Computed values

crystal; space group; case; functional; remark; result
HfSiO₄; I4₁/amd; Si_Hf-V_Hf associate, charge -1, spin 1/2, about C1 symmetry, nucleus: Si with 4 O at 1.61 to 1.70 Å, 1.7 Å from the atom with the most spin; DD-PBE0 on HSE06 geometries; -; ∫(ρ↑ − ρ↓) dV over the atom's Voronoi cell -0.004 electrons
wet-etch step in which aqueous F⁻ breaks the Ge-O bond of the GeO₂ cluster model Ge(OH)₃-OGe(OH)₃; -; 4 added explicit waters, c(etchant) = 1 mol/L, along the associative path; ωB97M-V/SMD//B3LYP-D4; this method missed its lab check; product complex (PC) electronic energy relative to infinitely separated reactants -91.4 kJ/mol
amorphous In-Ga-Zn oxide (In:Ga:Zn = 2:1:3); -; "O atom (of a hydroxyl; neighbours Zn at 2.03 Å (which has 4 O), In at 2.16 Å (5 O), In at 2.41 Å (6 O); H at 1.019 Å; 1.02 Å from the defect) at interstitial H (charge +1; as a hydroxyl; nearest metals Zn at 2.4 Å, Zn at 2.4 Å, In at 2.7 Å, In at 2.8 Å and In at 2.8 Å), 1 eV broadening, energy scale calibrated to ZnO's measured peak"; r2SCAN with half a core hole; "such values missed their lab check; a learned potential made the glass"; "rising-edge energy at 0.25 Mb in the O K-edge absorption spectrum 532.51 eV; center of gravity of the O K-edge absorption from 528 to 548 eV 540.07 eV; O K-edge XANES peak energy (peak 1 of 2) 535.0 eV; energy of the 2nd of 2 maxima in the oxygen K-edge X-ray absorption spectrum 541.6 eV"
Dy2O3; Ia-3; Au on Dy's site, on the 24d site with 6 O neighbours at a mean 2.28 Å; r2SCAN; this charge state isn't settled; gold Bader net charge at a total defect charge of +3 1.11 e
RhF₆* → RhF₅* + F* on Al/Rh-terminated RhAl(110) with 4.0 preadsorbed C₂H₅ per nm²; -; lateral cell area: 1.01 nm²; optB88-vdW//rev-vdW-DF2; "the same calculation in rev-vdW-DF2 missed its lab check on clean surfaces' barriers; the layer rearranges into a higher form than its reference, and a lower one may exist; an adsorbed state may be short-lived; it may split as it lands"; reaction barrier measured from the adsorbed reactant 0.04 eV
wurtzite GaN; P6₃mc; Ir_Ga, charge -1, spin 3/2, about C3v symmetry, nucleus: Ga with 4 N at 1.91 to 1.95 Å, 3.25 Å from the atom with the most spin, mean of 3 alike; HSE06; -; "⁶⁹Ga quadrupole coupling constant -10.6 MHz; EFG asymmetry parameter η 0.17; ∫(ρ↑ − ρ↓) dV over the atom's Voronoi cell 0.009 electrons; net s-electron spin within the atom's projector augmented-wave sphere 0.001 electrons; l = 1 component of the spin population in the atom's PAW sphere 0.001 electrons; atomic d spin population ρd (PAW sphere) 0.004 electrons"
periclase (MgO); -; Zr_Mg, charge +1, spin 1/2, about D4h symmetry, nucleus: O with 1 Zr at 2.10 Å and 5 Mg at 2.13 to 2.17 Å, 2.1 Å from the atom with the most spin, mean of 2 alike; PBEsol on HSE06 geometries; -; "¹⁷O isotropic hyperfine coupling constant 1.42 MHz; ¹⁷O dipolar hyperfine coupling T (A∥ = a_iso + 2T) -0.63 MHz; ¹⁷O quadrupolar coupling constant CQ 1.08 MHz; ∫(ρ↑ − ρ↓) dV over the atom's Voronoi cell 0.003 electrons"
otherwise H-passivated Ge(001)-2×1 surface; -; "reaction SnH3* + H* → SnH2* + H2(g) (elimination from an adsorbed fragment; the group's H leaves with the other site's H) at the two atoms of one dimer (Ge-SnH3 and Ge-H), lateral cell area of 2.56 nm²"; HSE06-D3(BJ)//r2SCAN+rVV10 with a CCSD(T) cluster correction; "not checked against measurements; the path's product lies well above the lowest"; "reaction energy to the separated products 1.68 eV; ΔEr to the adsorbed product state, prior to desorption 1.59 eV; desorption energy of the volatile product 0.09 eV"
Ta2N; P-31m; In on N's site, the lowest of the inequivalent sites; PBEsol on r2SCAN geometries; not checked against measurements; solution energy of In relative to bulk In and N₂ 10.63 eV
ZnSe (F-43m) with Cl on 6.25% of the Se sites (1.4×10²¹ cm⁻³); -; periodic array of neutral dopants, at the undoped r2SCAN lattice; r2SCAN; the same calculation in HSE06 missed its lab check; relative change in optical effective mass due to spin-orbit coupling for the undoped host with rigid bands at the same electron density 0.0 %
N₂H₄* → 2 NH₂* reaction on the (111) facet of Rh carrying 1.9 EtCp ligands per nm²; -; lateral cell area: 1.57 nm²; optB88-vdW//rev-vdW-DF2; "the same calculation in rev-vdW-DF2 missed its lab check on clean surfaces' barriers; any barrier to entering the layer is left out"; TS energy vs. gas-phase reactant -0.73 eV
Si₃N₄/Al₀.₂₅Ga₀.₇₅N (polar faces); -; "N vacancy (charge +3; 5.3 Å into the amorphous Si3N4 from the interface at the N face (000-1) of Al0.25Ga0.75N; nearest its centre are N at 2.2 Å, Si at 2.4 Å and Si at 2.6 Å) in a stack"; PBEsol on HSE06 geometries; "atoms' shifts narrowly missed their lab check; one small model of the interface; includes a wider rearrangement of the stack; atoms move off their sites"; "defect-induced N 1s core-level binding energy shift (initial-state approximation, single atom at 2.8 Å from the defect centre, higher-valued of 2 groups there) 0.83 eV; initial-state N 1s core-electron binding energy shift (ΔCEBE) induced by the defect on one atom lying 2.9 Å from its centre, the lower in value of 2 classes at that radius 0.77 eV; defect-induced N 1s core-level binding energy shift (initial-state approximation, single atom at 2.9 Å from the defect centre, higher-valued of 2 groups there) 1.08 eV; initial-state contribution to the defect-induced Si 2p binding-energy shift of an atom 2.9 Å from the defect's center 0.80 eV; initial-state contribution to the defect-induced Si 2p binding-energy shift of an atom 3.1 Å from the defect's center 1.22 eV; initial-state contribution to the defect-induced Si 2p binding-energy shift of an atom 3.2 Å from the defect's center 0.75 eV"
gaseous Zn(tBu); -; name: (tert-butyl)zinc; G0W0@ωB97X-D3(BJ)//ωB97X-D3(BJ); not checked against measurements; "IE of occupied level 13, numbered from the top with degenerate levels merged 17.9 eV; IE of occupied level 14, numbered from the top with degenerate levels merged 22.2 eV; IE of occupied level 15, numbered from the top with degenerate levels merged 25.1 eV"
α-cristobalite SiO2(101) with 4.9 single silanols per nm²; -; "surface O atom (bonded to Si, and to Zr of the adsorbate; 0.2 Å below the adsorbate-free surface's top heavy atom) beside the adsorbed product of the step O-Zr(C5H5)(NMe2)2* + O3 → O-Zr(C5H5)(NMe2)(NMeCH2-OOOH)* (earlier: ZrCp(NMe2)3 binds at O-H and loses NMe2 as HNMe2), coverage 0.61 per nm²"; r2SCAN ΔSCF on r2SCAN+rVV10 geometries; "its lab check passed, but had no case like this; the product may have lower forms"; "binding energy offset of the oxygen 1s photoemission peak from the substrate's own peak -1.47 eV; initial-state part of BE(O 1s) − BE(substrate O 1s) -0.63 eV"
Al2O3 on Ga-terminated GaAs(001); -; "O atom (bonded to 2 Ga at 1.85 to 1.90 Å and 1 Al at 1.89 Å; 1.9 Å from the defect's centre; 0.1 Å into the amorphous Al2O3 from the interface) at a Ga dangling bond (backed by two As and one O) (charge +1; 1.1 Å into the GaAs from the interface) in a stack"; PBEsol ΔSCF on HSE06 geometries; "atoms' shifts narrowly missed their lab check; one small model of the interface"; "ΔEB(O 1s) relative to the same atom in the defect-free system 0.48 eV; initial-state term of ΔEB(O 1s) relative to the same atom in the defect-free model 0.61 eV; final-state component of the O 1s CLS vs. the same atom in the defect-free cell -0.13 eV"
wurtzite AlN; P63mc; S on N's site next to Zr on Al's site, charge -1, spin 1/2, about C1 symmetry; r2SCAN on HSE06 geometries; the ground state is unsure; "summed spin population Σρ(Al) 0.24 electrons; summed spin population Σρ(N) 0.21 electrons; summed spin population Σρ(S) 0.06 electrons; summed spin population Σρ(Zr) 0.49 electrons"
oxidation of the Si-H bond in the SiGe cluster model SiH(GeH₃)₂-H by aqueous peracetic acid; -; +3 explicit H2O, 1 M etchant, 1-step oxidation; PBE0-D3(BJ)/SMD//B3LYP-D4; "this method missed its lab check; the change with temperature is unreliable; another saddle is lower in this method"; decadic logarithm of the Eyring–Polanyi rate per bond in s⁻¹ at 80 °C with etchant at 1 mol dm⁻³ -6.4
6-atom aluminum cluster supported on monolayer HfS₂ in the 1T phase; -; adsorbed without reacting with the surface; r2SCAN+rVV10; "this method missed its lab check; a larger cell may hold a lower, longer shape"; energy difference between heaped or upright and flat-lying structures (former minus latter) -0.06 eV
a-In–Ga–Zn–O with cation ratio In:Ga:Zn = 4:1:1; -; "O atom (bonded to 2 In and 1 Zn; 3.60 Å from the defect) at interstitial H (charge -1; as a hydroxyl; nearest metals In at 2.5 Å, In at 2.5 Å, Zn at 2.5 Å, In at 2.8 Å and In at 3.0 Å)"; r2SCAN; "not checked against measurements; a learned potential made the glass; metals trap two of the electrons, and in HSE06 such forms are almost never as stable as charge +1; includes a lasting rearrangement of the glass; without the cell's charged background, about 0.2 eV higher per unit of positive charge; with the core hole its sign may differ"; "O 1s binding energy shift without final-state effects, relative to the O average in the defect-free film -0.27 eV; ΔEB(O 1s, initial state) with respect to the same site in the defect-free cell 0.04 eV"
OsAl; Pm-3m; P trapped at a vacancy of Al; r2SCAN; "not checked against measurements; the lone vacancy reconstructs, with one Os atom moved from its own site to a site of Al"; "base-10 logarithm of the number of vacancies per host atom needed to bind half of the phosphorus atoms at 100 °C -88.2; base-10 logarithm of the number of vacancies per host atom needed to bind half of the phosphorus atoms at 400 °C -48.8; base-10 logarithm of the number of vacancies per host atom needed to bind half of the phosphorus atoms at 800 °C -30.5"
pristine Cu(111); -; C atom (bonded to 2 C and Co, and to Cu of the surface) of intact adsorbed dicobalt hexacarbonyl tert-butylacetylene, areal coverage of 0.67 per square nanometer; r2SCAN ΔSCF on r2SCAN+rVV10 geometries; "its lab check passed, but had no case like this; partly dissociated, with a bond stretched by over 18%"; BE(C 1s) relative to the Fermi edge with single-line experimental calibration 283.26 eV
conversion of CH₃C(O)OOH and SiF₃(SiH₂SiH₃) to CH₃COOH and SiF₃(OSiH₂SiH₃) in an aqueous medium; -; undissociated solutes at 1 mol L⁻¹ in pure water, no explicit solvent molecules; LC-ωPBE-D3(BJ)/SMD//B3LYP-D4; checked against only a few measurements; free energy of reaction ΔGr (T = 25 °C) -519.2 kJ/mol
loss of one Cl atom from adsorbed RuCl₂(CO)₃ to the Ru(0001) surface, leaving RuCl(CO)₃* and Cl*, at an aluminum precoverage of 13.8 atoms per nm²; -; lateral cell area: 1.02 nm²; harmonic transition-state theory on rev-vdW-DF2; "this method missed its lab check on clean surfaces' barriers; an adsorbed state may be short-lived; it may split as it lands; may be too fast, as any rise to the separated fragments isn't counted"; "log10(kf/s⁻¹) at 200 °C 11.7; log10(kf/s⁻¹) at 300 °C 11.8; log10(kf/s⁻¹) at 400 °C 12.0"
4H-SiC(0001̄):H (one H per top C atom) following adsorption of 2.0 HF per square nanometre; -; removal of one surface atom as SiF(g), A = 0.98 nm² per surface cell; r2SCAN+rVV10; "not checked against measurements; a rebuilt layer, which a real surface needn't reach; an upper bound; on the hexagonally stacked one of this polytype's two terraces"; ΔE_rem (minimum over sites found, any ligands supplied by the surface) 8.92 eV
monoclinic HfO₂(001) hydroxylated to 7.6 bridged OH groups/nm²; -; N atom (bonded to 2 C and Hf, and to Hf of the surface) of intact adsorbed HfCp(NMe2)3, areal coverage of 0.95 per square nanometer; HSE06 ΔSCF on r2SCAN+rVV10 geometries; "not checked against measurements; partly dissociated, with a bond stretched by over 18%; at best metastable, as a reacted form is lower"; core-level N 1s binding-energy shift relative to N bonded to 2 C and Hf in gaseous HfCp(NMe2)3, a mean over 3 such atoms -0.20 eV
hexagonal La2O3; P-3m1; Y on La's site next to Y on La's site, charge +1, spin 1/2, about Cs symmetry, nucleus: O with 1 O at 2.36 Å, 2 Y at 2.56 Å and 4 La at 2.64 to 3.08 Å, with the most spin; HSE06; -; "principal component of A(¹⁷O) with the smallest absolute value 36.0 MHz; intermediate-magnitude principal value of the ¹⁷O hyperfine tensor 37.4 MHz; ¹⁷O principal hyperfine coupling constant (largest in magnitude) -241 MHz; core-polarization contribution to the ¹⁷O isotropic hyperfine coupling constant 81.0 MHz"
gaseous SnEt4; -; name: tetraethyltin; G0W0@ωB97X-D3(BJ)//ωB97X-D3(BJ); not checked against measurements; "IE of occupied level 8, numbered from the top with degenerate levels merged 14.7 eV; IE of occupied level 9, numbered from the top with degenerate levels merged 15.3 eV; IE of occupied level 10, numbered from the top with degenerate levels merged 15.5 eV; IE of occupied level 11, numbered from the top with degenerate levels merged 19.9 eV; IE of occupied level 12, numbered from the top with degenerate levels merged 20.2 eV; IE of occupied level 13, numbered from the top with degenerate levels merged 23.8 eV"
Sr-doped antipolar orthorhombic Pbca Hf₀.₂₅Zr₀.₇₅O₂ with 6.25% Sr on the cation sites and 3.12% charge-compensating O vacancies on the O sites; -; fully relaxed Zr₂₃Hf₇Sr₂O₆₂ supercell, one special quasi-random structure; r2SCAN+rVV10; not checked against measurements; energy relative to the polar orthorhombic Pca2_1 phase -21.2 meV per formula unit
amorphous In-Ga-Zn oxide (In:Ga:Zn = 3:2:1); -; "O atom (bonded to 3 In and 1 Ga; 3.38 Å from the defect) at an O vacancy holding one H (charge +1; as H on metal; the missing O was bonded to 1 In, 1 Ga and 1 Zn; nearest metals Ga at 1.8 Å, Zn at 1.9 Å, In at 2.3 Å, Ga at 3.2 Å and Ga at 3.5 Å)"; HSE06 on r2SCAN geometries; "such values missed their lab check; a learned potential made the glass"; ¹⁷O quadrupole coupling constant (C_Q) 2.70 MHz
gaseous Zn4(OCH2tBu)4(Et)4 in the saturated vapor over solid Zn4(OCH2tBu)4(Et)4; -; molecular crystal, sp. gr. P42/n, Z(primitive) = 2; rev-vdW-DF2; "this method missed its lab check on differences between like compounds; melting and decomposition are ignored; this method overstates metal-organics' vapor pressures, on average over tenfold; a very soft mode may overstate the entropy and pressure; this functional's sublimation energies depend on the pseudopotentials"; mole fraction at the temperature giving a vapor pressure of 1 Torr 0.0058
a-In–Ga–Zn–O with cation ratio In:Ga:Zn = 1:2:1; -; "Zn atom (bonded to 4 O; 3.72 Å from the defect) at interstitial H (charge +1; as a hydroxyl; nearest metals In at 2.6 Å, Zn at 2.7 Å, In at 2.8 Å, Zn at 2.9 Å and In at 3.0 Å)"; LAK on r2SCAN geometries; "such values missed their lab check; a learned potential made the glass"; QCC C_Q for Zn-67 21.1 MHz
Al₇BN₈; Cm; Ag_B, atomically ordered alloy, each species in equilibrium with its pure elemental phase; rev-vdW-DF2 with HSE06 band edges; "not converged with the cell's size; not checked against measurements"; "formation energy with the Fermi level at midgap 3.53 eV; favoured charge state with the Fermi energy at the middle of the band gap -2 e"